compound & space group & system & method & remark & result \\
\hline
SrAl4 & I4/mmm & Ba substituting for Sr, 1 in 5 & DFT-PBEsol & - & substitutional energy -0.11 eV \\
MoPBr & P6₃mc & 2D slab, 1L & DFT (LDA) & doubtful & electron affinity (EA) 6.01 eV \\
CsICl₂ & R3̄m & (112̄0) surface, 15.0 Å slab & HSE06@PBE & - & calculated band-gap energy 3.20 eV \\
LiAgCl₂ & R3m & (112̄0) surface, 6.0 Å slab & hybrid DFT (HSE06) & - & calculated direct band gap 4.464 eV \\